Compound  Space group  System  Functional  Remark  Work function [eV]
Ag2 Al2 La1  P4/nmm  (100) facet, 8.8 Å film  hybrid DFT (HSE06)  -  3.81
Te1 Zr3  -  thin film exposing the (110) face, about 10 Å thick, with Se for the outermost Te  DFT (PBEsol)  -  3.76
Ca1 Cu1 Ru1 Si2  I-4m2  (100) facet, 8.0 Å film  hybrid DFT (HSE06)  -  3.91
Ni5 Rh4  I4/mmm  (100) facet, 3.9 Å film  DFT (r2SCAN)  -  4.35
Ga6P5Sb  Cm  (010) surface, 5.9 Å film  DFT-LDA  -  5.00
CoNi3  P-6m2  (11-20) surface, 4.9 Å film  hybrid DFT (HSE06)  doubtful: the cells may be in different spin or electronic states, so their differences needn't come from the stated change  4.24
Cu1 F3 Tl1  I4/mcm  (100) facet, 5.9 Å film  DFT-LDA  -  6.56
Nb3 Ti1  Fm-3m  (110) facet, 18.4 Å film  hybrid DFT (HSE06)  -  4.62
Fe3 Ni1  R-3m  (0001) facet, 6.5 Å film  HISS  -  3.69
Ag1 Mg1 Pd1 Zr1  F-43m  (110) facet, 18.6 Å film  TM  -  3.91
Au1 Cu2 Mg1  I4/mmm  (100) facet, 5.8 Å film  hybrid DFT (HSE06)  doubtful: the k-mesh, or the interpolation on it, may be too coarse  4.15
Au4Zn  R-3m  (10-11) surface, 10.0 Å film  hybrid DFT (HSE06)  -  4.74
Au3 In5 Sn1  Imm2  (100) facet, 9.2 Å film  DFT (r2SCAN)  -  4.33
Pd8 Sb1 Se2  C2/m  (110) facet, 7.7 Å film  HISS  -  4.92
Bi1 Ga1 Sn1  -  thin film exposing the (110) face, about 12 Å thick, with Zn for the outermost Ga  DFT (PBEsol)  -  4.16
As3 Se4  -  atomically thin sheet  DFT (r2SCAN)  -  4.53